Simulation summary

- amorphous mixed oxide of indium, gallium and zinc in the atomic proportions 3:1:1, O atom (bonded to 3 In; to 4 In without the defect; 1.47 Å from the defect) at an O vacancy (charge +2; the missing O was bonded to 4 In; nearest metals In at 2.2 Å, In at 2.5 Å, In at 2.6 Å, In at 2.7 Å and In at 3.1 Å): HSE06 on r²SCAN geometries (remark: such values missed their lab check; a learned potential made the glass) C_Q (e²qQ/h) of ¹⁷O -2.65 MHz
- amorphous mixed oxide of indium, gallium and zinc in the atomic proportions 2:3:1, O atom (bonded to 3 In and 1 Zn; to 3 In without the defect; 3.51 Å from the defect) at an O vacancy holding one H (charge +1; as H on metal; the missing O was bonded to 2 In and 2 Ga; nearest metals In at 2.1 Å, Ga at 2.2 Å, Ga at 2.4 Å, In at 2.5 Å and Zn at 2.9 Å): HSE06 on r²SCAN geometries (remark: such values missed their lab check; a learned potential made the glass) C_Q (e²qQ/h) of ¹⁷O 4.99 MHz
- amorphous In-Ga oxide (In:Ga = 2:1), O atom (bonded to 1 In and 2 Ga at 1.87 to 2.17 Å), defect-free, quenched sample 4: r²SCAN (remark: such values missed their lab check; a learned potential made the glass) C_Q (e²qQ/h) of ¹⁷O 4.97 MHz, asymmetry parameter of the nuclear quadrupole interaction 0.81
- a-Ga-Zn-O (cation ratio Ga:Zn = 1:5), O atom (bonded to 2 Ga and 1 Zn at 1.86 to 2.04 Å), defect-free, quenched sample 6: HSE06 on r²SCAN geometries (remark: such values missed their lab check; a learned potential made the glass) C_Q (e²qQ/h) of ¹⁷O 4.42 MHz
- am-Ga2O3, O atom (bonded to 3 Ga; 2.92 Å from the defect) (the higher in coupling of 2 such) at an O vacancy holding two H (charge +2; as one H on metal and a hydroxyl; the missing O was bonded to 3 Ga; nearest metals Ga at 1.8 Å, Ga at 1.9 Å, Ga at 2.3 Å, Ga at 3.0 Å and Ga at 3.7 Å): r²SCAN (remark: such values missed their lab check; a learned potential made the glass) C_Q (e²qQ/h) of ¹⁷O 5.95 MHz, asymmetry parameter of the nuclear quadrupole interaction 0.19
- amorphous In-Ga oxide (In:Ga = 3:1), O atom (bonded to 4 In at 2.15 to 2.23 Å), defect-free, quenched sample 7: r²SCAN (remark: such values missed their lab check; a learned potential made the glass) C_Q (e²qQ/h) of ¹⁷O -2.18 MHz, asymmetry parameter of the nuclear quadrupole interaction 0.74
- amorphous In-Ga oxide (In:Ga = 1:2), O atom (bonded to 2 In and 1 Ga; to 2 In and 2 Ga without the defect; 3.37 Å from the defect) at an O vacancy (charge +2; the missing O was bonded to 3 Ga; nearest metals Ga at 1.9 Å, Ga at 2.1 Å, Ga at 2.4 Å, Ga at 3.1 Å and In at 3.3 Å): LAK on r²SCAN geometries (remark: such values missed their lab check; a learned potential made the glass) C_Q (e²qQ/h) of ¹⁷O 3.87 MHz
- a-In-Zn-O (cation ratio In:Zn = 1:2), O atom (bonded to 1 In and 3 Zn at 1.91 to 2.22 Å), defect-free, quenched sample 4: r²SCAN (remark: such values missed their lab check; a learned potential made the glass) C_Q (e²qQ/h) of ¹⁷O -1.19 MHz, asymmetry parameter of the nuclear quadrupole interaction 0.73
- amorphous mixed oxide of indium, gallium and zinc in the atomic proportions 1:3:2, O atom (bonded to 2 Ga and 1 Zn; 2.78 Å from the defect) (the lower in coupling of 2 such) at interstitial H (charge +1; as a hydroxyl; nearest metals Ga at 2.3 Å, Ga at 2.4 Å, Zn at 2.5 Å, Zn at 2.9 Å and Ga at 3.1 Å): r²SCAN (remark: such values missed their lab check; a learned potential made the glass; includes a lasting rearrangement of the glass) C_Q (e²qQ/h) of ¹⁷O 5.78 MHz, asymmetry parameter of the nuclear quadrupole interaction 0.40
- amorphous mixed oxide of indium, gallium and zinc in the atomic proportions 2:1:3, O atom (bonded to 4 Zn; 2.40 Å from the defect) at interstitial H (charge -1; as H on metal; nearest metals Zn at 1.9 Å, In at 1.9 Å, Zn at 2.1 Å, Zn at 2.2 Å and In at 3.4 Å): HSE06 on r²SCAN geometries (remark: such values missed their lab check; a learned potential made the glass; usually not the lowest form at this charge; includes a lasting rearrangement of the glass) C_Q (e²qQ/h) of ¹⁷O 2.03 MHz
- amorphous In-Ga-Zn oxide (In:Ga:Zn = 1:1:2), O atom (bonded to 2 In and 2 Zn; 3.86 Å from the defect) at interstitial H (charge -1; as a hydroxyl; nearest metals Zn at 2.4 Å, Zn at 2.5 Å, Zn at 2.6 Å, Zn at 2.7 Å and In at 2.8 Å): LAK on r²SCAN geometries (remark: such values missed their lab check; a learned potential made the glass; it may ionize in a larger cell; metals trap two of the electrons, and in HSE06 such forms are almost never as stable as charge +1) C_Q (e²qQ/h) of ¹⁷O -2.44 MHz
- amorphous mixed oxide of indium, gallium and zinc in the atomic proportions 5:1:3, O atom (bonded to 1 In and 3 Zn; 3.14 Å from the defect) at interstitial H (charge -1; as H on metal; nearest metals Zn at 1.7 Å, In at 1.9 Å, Zn at 2.5 Å, Ga at 2.9 Å and In at 3.2 Å): r²SCAN (remark: such values missed their lab check; a learned potential made the glass; usually not the lowest form at this charge) C_Q (e²qQ/h) of ¹⁷O 2.35 MHz, asymmetry parameter of the nuclear quadrupole interaction 0.17
- amorphous mixed oxide of indium, gallium and zinc in the atomic proportions 3:2:1, O atom (bonded to 1 In and 2 Ga; 2.43 Å from the defect) at an O vacancy with one H 2.3 Å away (charge -1; as H on metal; the missing O was bonded to 2 In and 2 Ga; the metals nearest to the vacant site are In at 1.8 Å, Ga at 2.2 Å, In at 2.4 Å, Ga at 2.4 Å and In at 2.8 Å): HSE06 on r²SCAN geometries (remark: such values missed their lab check; a learned potential made the glass; metals trap two of the electrons, and in HSE06 such forms are almost never as stable as charge +1) C_Q (e²qQ/h) of ¹⁷O 4.65 MHz
- amorphous mixed oxide of indium, gallium and zinc in the atomic proportions 1:2:1, O atom (bonded to 2 In, 1 Ga and 1 Zn; 3.49 Å from the defect) at interstitial H (charge -1; as a hydroxyl; nearest metals In at 2.5 Å, Zn at 2.6 Å, In at 2.7 Å, In at 2.7 Å and Zn at 2.8 Å): LAK on r²SCAN geometries (remark: such values missed their lab check; a learned potential made the glass; it may ionize in a larger cell; metals trap two of the electrons, and in HSE06 such forms are almost never as stable as charge +1; includes a lasting rearrangement of the glass; the sign means little, as η is near 1) C_Q (e²qQ/h) of ¹⁷O 2.46 MHz
- amorphous In-Ga-Zn oxide (In:Ga:Zn = 1:4:1), O atom (bonded to 2 In, 1 Ga and 1 Zn; 3.88 Å from the defect) at interstitial H (charge -1; as a hydroxyl; nearest metals Ga at 2.4 Å, Zn at 2.5 Å, Ga at 2.8 Å, In at 2.8 Å and Zn at 3.0 Å): r²SCAN (remark: such values missed their lab check; a learned potential made the glass; metals trap two of the electrons, and in HSE06 such forms are almost never as stable as charge +1) C_Q (e²qQ/h) of ¹⁷O -1.92 MHz, asymmetry parameter of the nuclear quadrupole interaction 0.69
- amorphous In-Ga-Zn oxide (In:Ga:Zn = 2:1:1), O atom (bonded to 3 In; 3.67 Å from the defect) at two interstitial H from a split H2 (charge 0; as one H on metal and a hydroxyl; the metals nearest to either H are In at 1.7 Å, Zn at 2.5 Å, Ga at 2.6 Å, In at 2.6 Å and Ga at 3.0 Å): HSE06 on r²SCAN geometries (remark: such values missed their lab check; a learned potential made the glass; the structure isn't a minimum in HSE06) C_Q (e²qQ/h) of ¹⁷O 5.98 MHz